crystal	symmetry	system	functional	remark	result	measured
Rb2PdOSe	Imm2	+5.4% shear strain between [010] and [001]	HSE06	-	softest optical mode frequency at q = 0 (negative if unstable) 45.96 cm^-1	-
trigonal KRhTe2	P-3m1, trigonal	-	PET-MAD-S 1.6 (machine-learned potential)	-	formation energy from the elements -0.8 eV per atom	-
rhombohedral Zn5SSe3Te	R3m, rhombohedral	-	PBEsol	-	formation energy from the elements -0.6 eV per atom	-
orthorhombic SnPbSeTe	Pmm2, orthorhombic	-	PBEsol	-	ρ 7.228 g/cc; mean nearest-neighbour distance 2.990 Å; lattice parameter a 4.374 Å; unit-cell edge length b 6.204 Å; c-axis lattice parameter 4.508 Å; ⟨d⟩ from the Pb site to its 3 NNs 3.107 Å	-
PtRh2Cd	Cmmm	on the lattice of PtRh2Zn	HSE06	without LO-TO splitting	ω_max(Γ) 287 cm^-1	-
CaPt2B2C	I4/mmm	-	PET-OMat-S (machine-learned potential)	-	Hill shear modulus 73.29 GPa; Young's modulus (Voigt–Reuss–Hill average) 194.1 GPa; elastic stiffness coefficient c11 262.8 GPa; elastic stiffness coefficient c12 148.8 GPa; elastic stiffness coefficient c13 128.1 GPa; elastic stiffness coefficient c33 325.4 GPa	-
monoclinic Ge2F2IBr	Cc, monoclinic	-	rVV10	-	conduction-band effective mass 0.55 mₑ	-
rhombohedral potassium metaniobate	-	-	PET-MAD-S 1.6 (machine-learned potential)	-	average lattice thermal conductivity at 300 K 8.110 W/(m K); κL (⊥ c, 300 K) 8.259 W/(m K); κL along the c axis at 300 K 7.810 W/(m K); average lattice thermal conductivity of the isotopically pure crystal at 300 K 8.154 W/(m K)	KNbO3 (orthorhombic, Amm2): thermal conductivity 4 W/(m K)
cubic K2HfTeO6	Fm-3m, cubic	under uniaxial strain of -1.2% in the [001] direction	r2SCAN+D3(BJ)	-	strain energy Es 2.260 meV atom⁻¹; uniaxial stress (tension positive) -4.829 GPa	-
tetragonal Mg4LaZn	P4/mmm, tetragonal	-	MACE-MPA-0 (machine-learned potential)	-	mean atomic volume 24 Å^3/atom	-
wurtzite gallium monoarsenide	-	biaxially strained by +3% in the (11-20) plane	HSE06	-	calculated minimum vertical band gap 0.647 eV; strain energy Es 19.86 meV atom⁻¹; half-trace of the in-plane stress tensor (compression negative) 4.436 GPa	unstrained GaAs (sphalerite, F-43m): band gap 1.43 eV (at Γ)
tetragonal Ru3CdSiGe	I4/mmm, tetragonal	-	r2SCAN	-	bulk modulus 201 GPa	-